Computed values

AlNi (Pm3̄m), atomic C adsorbate on the (110)-oriented surface, unreconstructed, with the step along [1-11], on the vicinal (5 4 -1) surface with terraces 10.5 Å wide, one C per 9.9 Å of step, with C at the step, bonded to 1 Ni of the step's edge, 1 Ni of the step's foot, 1 Al of the step's edge and 1 Al of the step's foot | GGA-PBEsol (remark: not checked against measurements; on a coarse k-mesh; may be a saddle) | energy relative to the most stable step site 0.22 eV
W (Im-3m), adsorbed atomic O on the (110) surface, unreconstructed, with the step along [1-11], on the vicinal (5 4 -1) surface with terraces 11.6 Å wide, one O per 8.2 Å of step, with O at the step, bonded to 2 W of the step's edge and 1 W of the step's foot | GGA-PBEsol (remark: not checked against measurements; on a coarse k-mesh; may be a saddle) | energy relative to the most stable step site 0.42 eV